{"formula": "RhCoFe4", "sg": "P3m1", "xc": "r2SCAN meta-GGA", "formation energy per atom [eV per atom]": -0.2}
{"formula": "Nb4Ta2Ca3O12", "sg": "Pmm2", "xc": "r2SCAN meta-GGA", "formation energy per atom [eV per atom]": -2.9}
{"formula": "InKBr2", "sg": "Cmcm", "xc": "HSE06+D3", "formation energy per atom [eV per atom]": -1.3}
{"formula": "Cu2SiO3", "sg": "Pmmn", "xc": "r2SCAN+U+rVV10", "formation energy per atom [eV per atom]": -1.6}